DFT results

r²SCAN+rVV10 with HSE06 band edges gives a rhombohedral RbNdSe2 (0001)/hexagonal MoSe2 (0001) stack (remark: 4f levels left out) a valence offset (film less substrate) of 1.08 eV and a conduction offset (film less substrate) of 2.18 eV.
r²SCAN+rVV10 with HSE06 band edges gives an orthorhombic Bi2GeO5 (100)/CsCl-type TlCl (100) stack a valence offset (film less substrate) of -2.49 eV and a conduction offset (film less substrate) of -1.23 eV.
r²SCAN+rVV10 with HSE06 band edges predicts that R3m MoS2(0001) on Fm-3m LaN(100) has a valence offset (film less substrate) of -0.560 eV and a conduction offset (film less substrate) of 0.209 eV.
r²SCAN+rVV10 with HSE06 band edges predicts that a cubic Ar (110)/cubic ScF3 (110) stack, lattice match 2 has a valence offset (film less substrate) of 2.08 eV and a conduction offset (film less substrate) of 3.70 eV.
r²SCAN+rVV10 with HSE06 band edges predicts that a trigonal BaZnO2 (10-10)/orthorhombic KAs (010) stack has a valence offset (film less substrate) of -3.18 eV and a conduction offset (film less substrate) of -0.541 eV.
r²SCAN+rVV10 with HSE06 band edges gives an orthorhombic CaNb2O4 (100)/cubic BaSnO3 (100) stack a valence offset (film less substrate) of 3.03 eV and a conduction offset (film less substrate) of 2.54 eV.
r²SCAN+rVV10 with HSE06 band edges predicts that a tetragonal Cu2CdSiTe4 (103)/hexagonal GaN (10-10) stack has a valence offset (film less substrate) of 1.39 eV and a conduction offset (film less substrate) of -0.667 eV.
r²SCAN+rVV10 with HSE06 band edges predicts that a tetragonal Rb2HgO2 (110)/cubic SiGe (110) stack, lattice match 2 has a valence offset (film less substrate) of -1.93 eV and a conduction offset (film less substrate) of 0.456 eV.
r²SCAN+rVV10 with HSE06 band edges gives a cubic AlAs (110)/orthorhombic ZrGeTe4 (010) stack a valence offset (film less substrate) of -0.307 eV and a conduction offset (film less substrate) of 1.03 eV.
r²SCAN+rVV10 with HSE06 band edges gives a rhombohedral BaGeF6 (11-20)/rhombohedral GeSb2Te4 (0001) stack a valence offset (film less substrate) of -5.79 eV and a conduction offset (film less substrate) of 2.54 eV.
r²SCAN+rVV10 with HSE06 band edges gives a rock-salt NaI (110)/hexagonal ZnS (10-10) [4H polytype] stack a valence offset (film less substrate) of -0.0206 eV and a conduction offset (film less substrate) of 1.01 eV.
r²SCAN+rVV10 with HSE06 band edges gives a tetragonal HfO2 (100)/cubic Bi4Si3O12 (110) stack a valence offset (film less substrate) of -0.00866 eV and a conduction offset (film less substrate) of 1.46 eV.